{"formula": "Ta2N", "sg": "P-31m", "case": "Br substituting for N (site 1 of 2), 1 in 9", "xc": "optB88-vdW", "density of states within about 0.4 eV of the Fermi level [states/eV per atom]": 0.536}
{"formula": "Cs₂CdGeS₂O₂", "sg": "C2", "xc": "DFT-r2SCAN", "hole mass (harmonic mean over directions) [m_e]": 1.607}
{"formula": "VAu₆Ag", "sg": "P4/mmm", "case": "neutral Au antisite on the vanadium site (Au_V), 32-atom cell", "xc": "DFT-r2SCAN", "mean outward shift of the defect site's first shell of neighbours [Å]": 0.033, "largest shift of a host atom [Å]": 0.037}
{"formula": "CoPtCu₂", "sg": "I4̄m2", "case": "(100) face, 7.4 Å film", "xc": "SCAN+rVV10", "magnetic moment [μB/atom]": 0.57}